{"formula": "BaMg4GeSi2", "sg": "P4/mmm", "xc": "SG4", "ΔEf [eV/atom]": -0.36}
{"formula": "AgZn2GaS4", "sg": "I-42m", "xc": "DFT-HSE06", "computed lowest direct band-gap energy E_dir [eV]": 2.741}
{"formula": "Mg3MoP4", "sg": "Pmn2_1", "xc": "optB86b-vdW", "computed E_gap [eV]": 0.72}
{"formula": "Cd3Mg3S2Se4", "sg": "P3m1", "xc": "r2SCAN+D3(BJ)-ATM", "ΔEf [eV/atom]": -1.15}
{"formula": "In2GaAsBi2", "sg": "Imm2", "xc": "r2SCAN+D3(BJ)", "remark": "doubtful: it includes the strain energy of another functional's geometry", "ΔEf [eV/atom]": -0.10}
{"formula": "Pd3In", "sg": "Pm-3m", "case": "under uniaxial strain of +1.6% in the [110] direction", "xc": "mBEEF", "average DOS within approximately ±0.2 eV of the Fermi level [states/eV per atom]": 0.776, "average electron speed at the Fermi level [10⁵ m/s]": 3.741, "strain energy [meV atom⁻¹]": 0.576, "applied uniaxial stress (σ > 0 for tension) [GPa]": 1.436}
{"formula": "ZnZrN2", "sg": "I-42d", "xc": "DD-r2SCANH", "computed lowest direct band-gap energy E_dir [eV]": 3.775}
{"formula": "Mo2GaC", "sg": "R3m", "xc": "DFT-HSE06", "remark": "without LO-TO splitting", "ω_max(Γ) [cm-1]": 673}
{"formula": "ScHf3C2S2", "sg": "P3m1", "xc": "BEEF-vdW", "ΔEf [eV/atom]": -1.38}
{"formula": "Ca3MgO", "sg": "Pm-3m", "xc": "DFT-PBEsol", "computed E_gap [eV]": 0.00}
{"formula": "CaLaLiS3", "sg": "C2/m", "xc": "GAM", "remark": "doubtful: it includes the strain energy of another functional's geometry", "ΔEf [eV/atom]": -1.60}
{"formula": "GeSiC", "sg": "P3m1", "case": "at a pressure of 12 GPa", "xc": "DFT-HSE06", "computed E_gap [eV]": 0.00}
{"formula": "Cs2Rb2BeAs2", "sg": "R-3m", "xc": "DFT-r2SCAN", "harmonic mean of the directional hole effective masses [m_e]": 1.478, "frequency of the highest optical mode at Γ in the computed cell [cm-1]": 781.4}
{"formula": "VCr3B2", "sg": "Fmm2", "xc": "HISS", "average DOS within approximately ±0.2 eV of the Fermi level [states/eV per atom]": 0.326}
{"formula": "Rb3MoO3F3", "sg": "R3", "xc": "MVS", "effective mass of electrons [m_e]": 3.30}
{"formula": "Zr2FeZn", "sg": "P4/mmm", "xc": "DFT-r2SCAN", "longitudinal acoustic velocity (polycrystalline average) [km/s]": 4.677, "vt (polycrystal) [km/s]": 2.267, "Debye temperature from elastic constants [K]": 291.6}
{"formula": "platinum digermanide (PtGe2)", "sg": "Pnnm", "lab value": "resistivity 28.2 μΩ cm", "xc": "DFT-r2SCAN", "electrical resistivity at 300 K [μΩ-cm]": 27.5}
{"formula": "Sc2NiP", "sg": "Amm2", "xc": "r2SCAN-L", "average DOS within approximately ±0.2 eV of the Fermi level [states/eV per atom]": 0.636, "average electron speed at the Fermi level [10⁵ m/s]": 2.579}
{"formula": "CsCl-type caesium iodide", "case": "at a pressure of 2 GPa", "lab value": "CsI (cesium chloride, Pm-3m) at ambient pressure: bulk modulus 12.9 GPa (single crystal, from stiffness constants)", "xc": "PET-OMAD-S (machine-learned potential)", "B0 [GPa]": 22}
{"formula": "Hf3TaAs", "sg": "Pm-3m", "xc": "DFT-PBEsol", "remark": "without LO-TO splitting", "ω_max(Γ) [cm-1]": 387}
{"formula": "ordered SrTe0.25Se0.75", "sg": "R-3m", "xc": "SevenNet-l3i5 (machine-learned potential)", "remark": "without LO-TO splitting", "ω_max(Γ) [cm-1]": 162}
{"formula": "BaCu2GeS3Se", "sg": "P1", "case": "+2% biaxial strain in the (100) plane, other dimensions held", "xc": "DFT-PBEsol", "average in-plane stress (σxx + σyy)/2 (tensile > 0) [GPa]": 2.110}
{"formula": "KAgF2", "sg": "P6_3/mmc", "xc": "PET-MAD-S 1.6 (machine-learned potential)", "modulus of rigidity (Hill average) [GPa]": 9.41, "isotropic Young's modulus in the Voigt–Reuss–Hill (VRH) scheme [GPa]": 26.59, "elastic stiffness c11 [GPa]": 63.22, "elastic stiffness c12 [GPa]": 44.10, "elastic stiffness c13 [GPa]": 40.68, "elastic stiffness c33 [GPa]": 82.98}
{"formula": "Pt3TeS5", "sg": "Cm", "case": "under uniaxial strain of +1.5% in the [010] direction", "xc": "rVV10", "average DOS within approximately ±0.2 eV of the Fermi level [states/eV per atom]": 0.143, "strain energy [meV atom⁻¹]": 1.856, "applied uniaxial stress (σ > 0 for tension) [GPa]": 1.927}